First-principles data

formula  space group  case  method  remark  isotropic ¹³C hyperfine coupling a [MHz]  axial ¹³C hyperfine coupling b (A∥ = a + 2b) [MHz]  net spin on the atom (in its Voronoi cell) [electrons]
4H-SiC  P63mc  Ti on Si's site next to a vacancy of Si, 4H polytype, charge -3, spin 1/2, on the hexagonal site of Si and the quasi-cubic site of Si, about C1 symmetry, nucleus: C with 4 Si at 1.88 to 1.91 Å, 2.91 Å from the atom with the most spin  DD-PBE0 on HSE06 geometries  -  13.6  5.47  0.047
α-quartz silica  -  C-As pair (C_{Si}–As_{Si}), charge 0, spin 1/2, about C1 symmetry, nucleus: C with 4 O at 1.38 to 1.40 Å, part of the defect, 2.95 Å from the atom with the most spin  DD-PBE0 on HSE06 geometries  this charge is never the stable one  -12.5  1.97  -0.002